Crystal	Symmetry	System	Theory	Remark	a_iso(²⁷Al) [MHz]	²⁷Al dipolar hyperfine coupling b (A∥ = a_iso + 2b) [MHz]
alpha-Al2O3	R-3c	Cl on O's site next to a vacancy of Al, charge +1, spin 1/2, about C1 symmetry, nucleus: Al with 6 O at 1.81 to 2.01 Å, 1.92 Å from the atom with the most spin	HSE06	the ground state is unsure; the isotropic part lacks core polarization	-17.3	0.93
wurtzite AlN	-	H_{i}–N_{i} complex, charge -1, spin 1/2, about Cs symmetry, nucleus: Al with 5 N at 1.93 to 2.00 Å, 1.93 Å from the atom with the most spin	HSE06	this charge is never the stable one; the isotropic part lacks core polarization	-5.24	5.48